Calculated properties

| Formula | Case | Functional | Remark | Result |
|---|---|---|---|---|
| CHF3 adsorbed on Ge(100)-(2×1), with one H on each dimer atom | coverage 0.78 per nm², intact | rev-vdW-DF2//r2SCAN+rVV10 | not checked against measurements | adsorbate binding energy Eb (more negative = stronger binding) -0.16 eV |
| SF4 adsorbed on a free monolayer of MoS2 | coverage 0.72 per nm², intact | RPBE-D3//r2SCAN+rVV10 | not checked against measurements | adsorbate binding energy Eb (more negative = stronger binding) -0.24 eV |
| HfBr4 adsorption complex on O-terminated TiN(111), with the O overlayer continuing the N sublattice at 1 ML and one third of its atoms bonded to H | coverage 1.08 per nm², intact | vdW-DF2 | not checked against measurements; an idealized termination | adsorbate binding energy Eb (more negative = stronger binding) -0.87 eV |
| AlMe2Cl adsorbed on hydroxylated MgO(111), with 13.1 bridging OH per nm² | coverage 1.09 per nm², intact | ωB97M-V//r2SCAN+rVV10 | not checked against measurements; counts from the monomer, though the vapour can be largely dimers | adsorbate binding energy Eb (more negative = stronger binding) -2.04 eV |
| hexamethyldisiloxane adsorbed on hydroxylated α-Al2O3(0001), with 15.3 bridging OH per nm² | coverage 0.73 per nm², intact | HSE06-D3//r2SCAN+rVV10 | not checked against measurements | adsorbate binding energy Eb (more negative = stronger binding) -0.94 eV |
| RuO3 adsorbed on N-precovered Ru(0001) with 5.9 N atoms per nm² | 1.02 nm² cell | rev-vdW-DF2 | this method missed its lab check on clean surfaces | adsorption energy ΔE_ads (exothermic negative) -3.55 eV; adsorption energy difference from the bare surface (positive if weaker) 1.38 eV |
| Hf(MeCp)2Me(OMe) adsorbed on α-cristobalite SiO2(101) with 2.4 OSiMe3 and 2.4 OH per nm² | coverage 0.61 per nm², intact | rev-vdW-DF2//r2SCAN+rVV10 | not checked against measurements; one of several forms of this termination | adsorbate binding energy Eb (more negative = stronger binding) -0.65 eV |
| BuSH adsorbed on Si(100)-(2×1), with one Cl on each dimer atom | coverage 0.85 per nm², intact | r2SCAN+rVV10 | not checked against measurements | adsorbate binding energy Eb (more negative = stronger binding) -0.36 eV |
| GaMe3 adsorbed on bare InP(110) | coverage 0.68 per nm², intact | rev-vdW-DF2//r2SCAN+rVV10 | the same calculation in r2SCAN+rVV10 missed its lab check; at best metastable, as a reacted form is lower in r2SCAN+rVV10 | adsorbate binding energy Eb (more negative = stronger binding) -0.99 eV |
| Mo(CO)6 adsorbed on H-precovered Mo(110) with 4.6 H atoms per nm² | 1.75 nm² cell | r2SCAN+rVV10//rev-vdW-DF2 | the same calculation in rev-vdW-DF2 missed its lab check on clean surfaces | adsorption energy ΔE_ads (exothermic negative) -5.29 eV; adsorption energy difference from the bare surface (positive if weaker) -0.03 eV |
| SiH2F2 adsorbed on Si-terminated PtSi(011) (axes b < a < c) | - | optB88-vdW//rev-vdW-DF2 | the same calculation in rev-vdW-DF2 missed its lab check | adsorption energy ΔE_ads (exothermic negative) -0.31 eV; energy of formation from HF(g), SiH4(g) and H2(g) -2.89 eV |
| atomic Cl adsorbed on Ir(111) precovered with 16.5 Si per nm² | 1.03 nm² cell | rev-vdW-DF2 | this method missed its lab check on clean surfaces; the layer has a lower arrangement that the search missed; the layer is metastable | adsorption energy ΔE_ads (exothermic negative) -3.80 eV; adsorption energy difference from the bare surface (positive if weaker) -0.58 eV |
| NEt3 adsorbed on hydroxylated monoclinic HfO2(-111), with 2.3 terminal OH and 2.3 bridging OH per nm² | coverage 0.76 per nm², intact | HSE06-D3//r2SCAN+rVV10 | not checked against measurements | adsorbate binding energy Eb (more negative = stronger binding) -1.17 eV |
| C2H6 on δ-Ni2Si(100), Ni-terminated, in the b < a < c axis setting | - | optB88-vdW//rev-vdW-DF2 | the same calculation in rev-vdW-DF2 missed its lab check | adsorption energy ΔE_ads (exothermic negative) -0.40 eV; ΔE_form (ref. CH4(g) and H2(g)) 0.31 eV |
| CH2F2 adsorbed on the hydrogen-terminated Si0.5Ge0.5(100) surface with a (2×1) dimer reconstruction and a single H on each dimer atom | coverage 0.82 per nm², intact | rev-vdW-DF2//r2SCAN+rVV10 | not checked against measurements; one random arrangement of the alloy | adsorbate binding energy Eb (more negative = stronger binding) -0.18 eV |
| hexafluorobutadiene adsorbed on β-Si3N4(0001) with 6.0 OH and 6.0 NH per nm² | coverage 0.67 per nm², intact | rev-vdW-DF2//r2SCAN+rVV10 | not checked against measurements; the surface is metastable, as it has a lower form | adsorbate binding energy Eb (more negative = stronger binding) -0.40 eV |
| benzene adsorbed on bare RuO2(110) | coverage 0.85 per nm², intact | rev-vdW-DF2 | the same calculation in r2SCAN+rVV10 missed its lab check | adsorbate binding energy Eb (more negative = stronger binding) -1.25 eV |
| PhSH adsorbed on hydroxylated monoclinic ZrO2(-111), with 4.5 bridging OH per nm² | coverage 0.75 per nm², intact | ωB97M-V//r2SCAN+rVV10 | not checked against measurements; at best metastable, as a reacted form is lower in r2SCAN+rVV10 | adsorbate binding energy Eb (more negative = stronger binding) -1.19 eV |
| HN(CH3)2 adsorbate on Al-terminated γ-TiAl (110) | - | RPBE//rev-vdW-DF2 | the same calculation in rev-vdW-DF2 missed its lab check | adsorption energy ΔE_ads (exothermic negative) -0.56 eV; energy of formation from CH4(g), NH3(g) and H2(g) 1.64 eV |
| adsorbed C2H2 on clean NiAl(110) | coverage 1.08 per nm², intact | vdW-DF2 | the same calculation in r2SCAN+rVV10 missed its lab check | adsorbate binding energy Eb (more negative = stronger binding) -1.19 eV |
| AlH(CH3)2 adsorbate on the Al/Rh-terminated RhAl(110) facet | - | rev-vdW-DF2 | this method missed its lab check; a bond is so stretched that an adsorbate may be little more than its pieces | adsorption energy ΔE_ads (exothermic negative) -2.43 eV; reaction energy of formation from solid aluminum, gaseous CH4 and gaseous H2 -0.64 eV |
| C6H6 adsorbed on Co(0001) | - | RPBE//rev-vdW-DF2 | the same calculation in rev-vdW-DF2 missed its lab check | adsorption energy ΔE_ads (exothermic negative) 0.24 eV; ΔE_form (ref. CH4(g) and H2(g)) 7.24 eV |
| H2S adsorbed on chlorinated rutile TiO2(110), with 2.6 terminal Cl and 2.6 bridging Cl per nm² | coverage 0.87 per nm², intact | ωB97M-V//r2SCAN+rVV10 | not checked against measurements; depends on the slab's thickness | adsorbate binding energy Eb (more negative = stronger binding) -0.90 eV |
| B2H6 on AlN(0001) with the top Al atoms 75% NH2- and 25% NH3-covered | coverage 1.00 per nm², intact | rev-vdW-DF2//r2SCAN+rVV10 | not checked against measurements; the slab has an unscreened polarization field | adsorbate binding energy Eb (more negative = stronger binding) -0.25 eV |
| SF6 adsorbed on freestanding graphene | coverage 0.77 per nm², intact | RPBE-D3//r2SCAN+rVV10 | not checked against measurements | adsorbate binding energy Eb (more negative = stronger binding) -0.18 eV |
| TiCl4 adsorbate on a clean bixbyite Y2O3(111) slab | coverage 0.52 per nm², intact | RPA+rSE@PBEsol//r2SCAN+rVV10 | not checked against measurements; at best metastable, as a reacted form is lower in r2SCAN+rVV10 | adsorbate binding energy Eb (more negative = stronger binding) -3.60 eV |
| SiH(NMe2)3 adsorbed on hydroxylated wurtzite ZnO(10-10), with 3.0 terminal OH, 3.0 bridging OH and 3.0 H2O per nm² | coverage 0.75 per nm², intact | r2SCAN+rVV10 | not checked against measurements | adsorbate binding energy Eb (more negative = stronger binding) -0.86 eV |
| AlCl2I adsorbate on the Al/Sc-terminated Al3Sc(111) facet | - | RPBE//rev-vdW-DF2 | the same calculation in rev-vdW-DF2 missed its lab check; some starts fell apart, so it may be short-lived | adsorption energy ΔE_ads (exothermic negative) -1.19 eV; formation energy referenced to solid Al and gas-phase HCl, HI and H2 -4.00 eV |
| CF4 at the OH-terminated 4H-SiC(0001) surface, one OH per topmost Si | coverage 1.02 per nm², intact | ωB97M-V//r2SCAN+rVV10 | not checked against measurements; an idealized termination | adsorbate binding energy Eb (more negative = stronger binding) -0.21 eV |
| SiClI3(ads) on Si-terminated MoSi2(112), tetragonal phase | - | rev-vdW-DF2 | this method missed its lab check; an adsorbate has partly split | adsorption energy ΔE_ads (exothermic negative) -1.98 eV; reaction energy of formation from gaseous HCl, SiH4, HI and H2 -4.73 eV |
| CH3CH2CH2CH3 adsorbed on Al-terminated Al3Ti(110) | - | rev-vdW-DF2 | this method missed its lab check | adsorption energy ΔE_ads (exothermic negative) -0.35 eV; ΔE_form (ref. CH4(g) and H2(g)) 1.60 eV |
| SiHCl3 adsorbed on bare RuAl(110) | coverage 1.00 per nm², intact | rev-vdW-DF2 | the same calculation in r2SCAN+rVV10 missed its lab check; at best metastable, as a reacted form is lower in r2SCAN+rVV10 | adsorbate binding energy Eb (more negative = stronger binding) -0.77 eV |